Computed values

Formula; Symmetry; System; Method; Volume [Å³ per atom]
CuAlPt2F12; P-1; -; PET-MAD-S 1.6 (machine-learned potential); 12.1
Rb6BiAs; P4/mmm; at 6 GPa; PBE; 32.6
CrF3; R-3c; +3.6% biaxial strain parallel to (0001); PBEsol+U; 12.0
ZnCs4Cl6; Im-3m; -3% strain applied along the [001] axis; PBEsol; 39.6
Ca2LaCP; P4mm; at 2 GPa; r2SCAN; 24.6
CdSrNa2Sb2; Pmc21; -; r2SCAN; 29.6
MoW4N5; P-6m2; -; LDA; 9.9
BAlSb2; R3m; +1% biaxial strain parallel to (0001); MACE-MPA-0 (machine-learned potential); 24.2